| crystal | space group | system | method | remark | result |
|---|---|---|---|---|---|
| Pca2_1 ZrO2 (100) slab in vacuum (6 cation layers) | - | bulk P along [001], H2O surface density of 2 per 26 Å² on each of the two faces | r2SCAN+rVV10 | not checked against measurements | surface stress component parallel to the 5.06 Å lattice vector (positive = tensile) 0.36 N/m; surface stress in the in-plane direction orthogonal to the 5.06 Å edge of the surface cell (positive values tensile) -1.16 N/m; surface shear stress magnitude along the 5.06 Å cell vector 1.22 N/m |
| substitutional Zn at a lattice site 2.3 Å below the stepped Mo(321) surface | - | - | BEEF-vdW on rescaled rev-vdW-DF2 geometries | the same calculation in rev-vdW-DF2 missed its lab check on pure metals | substitution energy of Zn for Mo relative to bulk Zn and bulk Mo 0.66 eV; segregation energy ΔE_seg referenced to a like site 4.0 Å beneath the surface (negative values favour this site) 0.11 eV |
| Si2H6 on defective single-layer MoS2 (unsupported), with 1 in 16 S sites of the top S layer vacant | - | associative (non-dissociative) adsorption at 0.72 nm⁻² | ωB97M-V//r2SCAN+rVV10 | not checked against measurements; at best metastable, as a reacted form is lower in r2SCAN+rVV10 | ΔE_ads (negative means binding) -0.44 eV |
| gaseous Mo(CO)4(CNMe) | - | name: tetracarbonyl(methyl isocyanide)molybdenum | PBE0-D3(BJ)//ωB97X-D3(BJ) | not checked against measurements | adiabatic ionization energy (AIE) 7.44 eV; vertical first electron affinity 1.21 eV; electron affinity E(optimized neutral) − E(optimized anion) 1.51 eV; anion vertical detachment energy 1.97 eV |
| reaction cyclo[C(C)CCC(CC)CHCH]* → cyclo[C(C)CCC(C)CHCH]* + C* on Ru(10-15) | - | - | optB88-vdW//rev-vdW-DF2 | not checked against measurements | reaction energy E_rxn, non-interacting separate adsorbates 0.36 eV |
| one titanium atom on a suspended hexagonal BN single layer containing a double vacancy | - | adatom at its binding site | r2SCAN+rVV10 | - | q_Bader(Ti) 1.47 e; Hirshfeld spin moment of Ti 1.40 μ_B; spin moment of the whole cell (N↑ − N↓) 2 μ_B; shortest Ti–N distance d_min 1.93 Å; shortest Ti–B distance d_min 2.35 Å |
| NH3-induced splitting of Si(GeH3)(OH)2-GeH3 (SiGe model cluster) at its Si–Ge bond under aqueous conditions | - | 3 additional explicit H₂O, etchant at 1 mol L⁻¹, associative reaction path | ωB97M-V/C-PCM//B3LYP-D4 | this method missed its lab check | ΔG(separated reactants → reactant complex) at 25 °C 21.5 kJ mol⁻¹; free energy of the Si–N bond-forming transition state TS1 relative to the isolated reactants at 25 °C 45.0 kJ mol⁻¹; relative Gibbs energy of intermediate 1 (adduct, 25 °C, separated reactants = 0) 44.4 kJ mol⁻¹; Gibbs free energy of the second intermediate (bond cleaved, new group on the central atom) relative to the separated reactants at 25 °C 70.9 kJ mol⁻¹; G_rel of the 3rd TS (H transfer, T = 25 °C, zero at separated reactants) 70.9 kJ mol⁻¹; Gibbs free energy of the product complex relative to the separated reactants at 25 °C -33.5 kJ mol⁻¹ |
| beta-Ga2O3 | C2/m, no. 12 | substitutional carbon impurity at the gallium site (C(Ga)), tetrahedral Ga site, +1 charge state, off-center C, free-carrier scattering neglected, defect concentration 1 × 10²⁰ cm⁻³, directionally averaged | HSE06 (partly with r2SCAN force constants) + T-matrix and Boltzmann transport | the same calculation in r2SCAN missed its lab check on dopants that give free carriers; the defect's scattering is probably a little low; probably a little high, from the phonon mesh | reduction in lattice thermal conductivity at 300 K 19 %; increase in inverse thermal conductivity at 300 K 15 m K/kW |